Calculated properties

Q: What does RPBE on r2SCAN geometries give for dissolved Cu in molybdenum phosphide (MoP) (P6̄m2) (chemical-potential range limited by precipitation of the pure elements or by vacancies forming spontaneously, without other compounds as competing phases) (remark: the same calculation in r2SCAN missed its lab check)?
A: The equilibrium activation energy of diffusion by P vacancies, from its most stable site (Mo-rich) is 3.35 eV and the equilibrium activation energy of diffusion by P vacancies, from its most stable site (P-rich) is 6.01 eV.